Calculated properties

We ran DFT-HSE06 on V_O with added S near the a-SiO₂/a-InGaZnO₄ interface (1.3 angstroms inside the InGaZnO₄ (amorphous) from interface 1) (remark: one site in one model) and found that its net spin polarization N↑ − N↓ in charge state 0 is 0.00 μB, its shortest bond length of the S atom, to Ga, charge state 0 is 2.234 Å and its IAO charge of the S atom, charge state 0 is -0.46 e.
When a V_O + NH complex near the a-Al₂O₃/a-InGaZnO₄ interface (0.4 angstroms inside the Al₂O₃ (amorphous) from interface 2) is calculated with DFT-HSE06 (remark: one site in one model; the passivant doesn't stay bonded at the defect), the net spin polarization N↑ − N↓ in charge state +1 is 1 μB and the highest Hirshfeld atomic spin density, on N, q = +1 is 0.66 μB.
We ran DFT-HSE06 on an O vacancy near the interface of SiO₂ on the polar faces of GaN (2.7 Å deep in a-SiO₂ on N-face GaN (0001̄), interface 2, 2 Si neighbours) (remark: one site in one model) and found that its net spin polarization N↑ − N↓ in charge state +2 is 0.00 μB and its nearest Si–Si spacing across the vacancy for q = +2 is 4.54 Å.
When interstitial C near the SiO₂/4H-SiC interfaces on both polar faces (d = 4.2 Å on the 4H-SiC side of interface 1 with SiO₂, Si face (0001), bonding 1C+2Si (q = +2), 1C+3Si (q = -2)) is calculated with DFT-HSE06 (remark: one site in one model), the net spin polarization N↑ − N↓ in charge state +1 is 1 μB, the nearest-neighbor distance of the C atom, to C, charge state +1 is 1.307 Å, the IAO charge of the C atom, charge state +1 is -0.53 e and the highest Hirshfeld atomic spin density, on C, q = +1 is 0.46 μB.
We ran DFT-HSE06 on O vacancy close to the Si(111)/SiO₂ interface (z = 5.6 Å into a-SiO₂ (z = 0 at interface 2), bonding neighbors: 2 Si) (remark: one site in one model) and found that its net spin polarization N↑ − N↓ in charge state +1 is 1 μB, its nearest Si–Si spacing across the vacancy for q = +1 is 4.09 Å and its highest Hirshfeld atomic spin density, on Si, q = +1 is 0.60 μB.
We ran DFT-HSE06 on an O vacancy with added H near the interface of amorphous HfO2 on amorphous In3GaZn2O8 (0.0 Å into the amorphous HfO2 from interface 2) (remark: one site in one model) and found that its net spin polarization N↑ − N↓ in charge state +1 is 0.00 μB, its shortest bond length of the H atom, to In, charge state +1 is 1.844 Å and its IAO charge of the H atom, charge state +1 is -0.26 e.
We ran DFT-HSE06 on interstitial O near the interface of HfO₂/SiO₂ on Si(001) (0.8 Å into the Si from interface 1, the upper (001) face of Si against SiO2, bonded to 2 Si at charge 0) (remark: one site in one model) and found that its net spin polarization N↑ − N↓ in charge state 0 is 0.00 μB, its shortest bond length of the O atom, to Si, charge state 0 is 1.612 Å and its IAO charge of the O atom, charge state 0 is -0.91 e.
We ran DFT-HSE06 on substrate-free 1L-InSe with one adsorbed In atom (remark: a carrier spreads over the cell; such sites, shapes and spins missed their lab check) and found that its μ_spin, net, at charge 0 is 1 μB.
We ran DFT-HSE06 on interstitial vanadium inside the layer in free-standing monolayer 2H-MoTe2 (remark: the spin is unsure; such sites, shapes and spins missed their lab check) and found that its μ_spin, net, at charge -1 is 2 μB.
We ran DFT-HSE06 on interstitial O near the Si₄O₅N₂/Si(001) interface (5.0 Å into the amorphous Si4O5N2 from interface 2, bonded to 1 N + 1 Si at charge 0, bonded to 2 Si at charge -2) (remark: one site in one model) and found that its net spin polarization N↑ − N↓ in charge state 0 is 0.00 μB, its shortest bond length of the O atom, to N, charge state 0 is 1.434 Å and its IAO charge of the O atom, charge state 0 is -0.59 e.
When missing O atom near the interface of amorphous HfO₂ with amorphous In₂O₃ (interface 2, depth 0.3 Å into a-In₂O₃, CN(Hf) = 2, CN(In) = 2) is calculated with DFT-HSE06 (remark: one site in one model; the defect moves or rebonds away from this site), the net spin polarization N↑ − N↓ in charge state +2 is 0.00 μB and the shortest In–Hf separation across the vacancy, charge state +2 is 3.19 Å.
We ran DFT-HSE06 on substitutional P on the S sublattice next to an adjacent V_S in the same S sublayer of unsupported monolayer 2H-MoS₂ (remark: may be a broken-symmetry spin state; such sites, shapes and spins missed their lab check) and found that its μ_spin, net, at charge +1 is 0.0 μB.
We ran DFT-HSE06 on O interstitial near the amorphous HfO₂/amorphous SiO₂ interface (2.2 Å into the amorphous SiO2 from interface 2, bonded to 1 O + 1 Si at charge 0, bonded to 1 Hf + 1 Si at charge -2) (remark: one site in one model; the defect moves or rebonds away from this site) and found that its net spin polarization N↑ − N↓ in charge state -1 is 1 μB, its shortest bond length of the O atom, to Si, charge state -1 is 1.697 Å, its IAO charge of the O atom, charge state -1 is -0.88 e and its highest Hirshfeld atomic spin density, on O, q = -1 is 0.49 μB.
We ran DFT-HSE06 on a threefold-coordinated N with a dangling bond (bonded to two Si and one Ga) near Si₃N₄/Al₀.₂₅Ga₀.₇₅N interfaces on polar Al₀.₂₅Ga₀.₇₅N faces (1.1 Å into the amorphous Si3N4 from interface 1, the metal face, (0001), of Al0.25Ga0.75N against Si3N4) (remark: one site in one model) and found that its net spin polarization N↑ − N↓ in charge state +1 is 0.00 μB, its nearest-neighbor distance of the N atom, to N, charge state +1 is 1.524 Å and its IAO charge of the N atom, charge state +1 is -0.63 e.
We ran DFT-HSE06 on V_O with added S near the a-Al₂O₃/a-InGaZn₄O₇ interface (0.1 angstroms inside the Al₂O₃ (amorphous) from interface 1) (remark: one site in one model; the defect moves or rebonds away from this site; its depth differs with its charge) and found that its net spin polarization N↑ − N↓ in charge state +3 is 1 μB, its shortest bond length of the S atom, to O, charge state +3 is 1.564 Å, its IAO charge of the S atom, charge state +3 is 0.27 e and its highest Hirshfeld atomic spin density, on S, q = +3 is 0.46 μB.